[RPBE] wurtzite boron phosphide, (10-10) surface plane, 16.6 Å thick: E_vac − E_CBM = 4.30 eV
[r2SCAN meta-GGA] HfTi3O8 (space group P3m1) (remark: doubtful: it includes the strain energy of another functional's geometry): E_form = -3.30 eV/atom
[DFT-LDA] Ga5Al2PAs6 (space group R3m), neutral As vacancy (site 1 of 6), 42-atom cell, from the pure elements: energy of formation = 3.28 eV
[GGA-PBEsol] MgZn2Te3 (space group Pmm2), neutral vacant Mg site, 24 atoms per supercell (remark: doubtful: the moment doesn't fit the electron count, so bands are partly filled on this k-mesh): total spin moment ms of the cell = 0.589 Bohr magnetons, largest atomic spin magnetic moment = 0.089 Bohr magnetons
[SevenNet-0 (machine-learned potential)] Mo6IrPt (space group Pm-3), neutral vacant Ir site, vs. pure elements, 32 atoms/cell: energy of formation = 2.86 eV
[HSE06 hybrid DFT] ordered GeS0.5Te0.5 (space group Cm), (010) surface plane, 12.1 Å thick: calculated Eg (direct) = 1.441 eV
[r2SCAN meta-GGA] W4Ni3 (space group Fmm2), Mn on the W site (site 4 of 4), Mn doping level: 12.5%: DOS within ~0.4 eV of EF = 0.783 states/eV per atom, spin polarisation of the electronic states near the Fermi level = 1.96 %, total spin moment ms of the cell = 2.87 Bohr magnetons, largest atomic spin magnetic moment = 2.974 Bohr magnetons
[r2SCAN meta-GGA] PdNiIn3 (space group P3m1): DOS within ~0.2 eV of EF = 0.283 states/eV per atom
[r²SCAN+D3(BJ)] TiSnSe4 (space group P3m1), Cl on the Se site (site 3 of 4), substitution level 1/16: ΔE_sub = -0.84 eV
[HSEsol] Li3AlH6 (space group R-3), Ge substituting for Al (site 2 of 2), 1 in 4: calculated largest gap near EF = 2.150 eV, calculated HOMO-LUMO energy gap ΔEHL = 0.435 eV, total spin moment ms of the cell = 0.993 Bohr magnetons, largest atomic spin magnetic moment = 0.235 Bohr magnetons
[HSE06@PBE] InGaSe2 (space group P3m1), sheet, 3 layers: calculated bandgap energy = 1.42 eV
[GGA-PBEsol] CoCuSi2 (space group Pmc21), (010) surface, 11.3 Å film: electron work function = 4.07 eV
[GGA-PBEsol] Pd6ZnPb (space group P4/mmm), Cd on the Pb site, substitution level 1/4: DOS within ~0.4 eV of EF = 0.826 states/eV per atom
[GGA-PBEsol] CsRbTeSe4 (space group Cm), neutral antisite Te on the Se sublattice (site 1 of 2), vs. pure elements, 28 atoms/cell: energy of formation = 0.24 eV
[r2SCAN meta-GGA] CdH2 (space group Fm-3m) (remark: doubtful): C11 = 39.14 GPa, C12 = 72.00 GPa, C44 = -20.35 GPa
[LAK] Mg4Ta2Se9 (space group P-3c1), neutral interstitial O, 30 atoms per supercell: calculated largest gap near EF = 1.036 eV, calculated HOMO-LUMO energy gap ΔEHL = 1.036 eV